PBE+D3(BJ) predicts that an atomically thin sheet of BiSbSe3 [R3m] (1L) has a mean distance to the nearest neighbour of 2.860 Å, a height between the outermost atoms of 6.976 Å and a lattice constant a of 4.062 Å. DFT-PBE predicts that the (110) face of FeTlCs2F6 [Fm-3m] (d_slab = 13.3 Å) has a mean distance to the nearest neighbour of 2.239 Å, a distance between the film's outermost nuclei of 12.02 Å and a shortest distance between two atoms of 1.902 Å.